{"compound": "hydroxyl-covered monoclinic HfO2(-111) with OH densities of 2.3 nm⁻² (terminal) and 2.3 nm⁻² (bridging)", "system": "surface Hf atom (bonded to 6 O, and to O of the adsorbate; 1.8 Å below the adsorbate-free surface's top heavy atom; one of 2 alike) beside reacted acetylacetone (enol) (split into C5H7O2 (on Hf) and H (on O)), adsorbate coverage of 0.76 per nm²", "method": "r²SCAN+rVV10", "remark": "other products may be lower", "smallest bonded Hf–O distance [angstrom]": 2.06, "length of the longest hafnium–oxygen bond [angstrom]": 2.28, "Hf–O bond length to the adsorbate [angstrom]": 2.23}